* indium zinc oxide (amorphous, 1 In per 1 Zn), O atom (bonded to 3 In and 1 Zn; 3.13 Å from the defect) at interstitial H (charge -1; as H on metal; nearest metals Zn at 1.7 Å, In at 1.9 Å, Zn at 2.9 Å, Zn at 3.3 Å and Zn at 3.4 Å): HSE06 on r2SCAN geometries (remark: such values missed their lab check; a learned potential made the glass; usually not the lowest form at this charge; includes a lasting rearrangement of the glass) quadrupole coupling C_Q of ¹⁷O -1.55 MHz
* germanium, substitutional aluminum next to substitutional carbon (AlGe–CGe), at the measured lattice, charge -1, C3v symmetry, local vibrational mode: the 4th highest of 4: r2SCAN harmonic wavenumber 322 cm-1, harmonic wavenumber (¹³C in place of ¹²C at the defect's C) 321 cm-1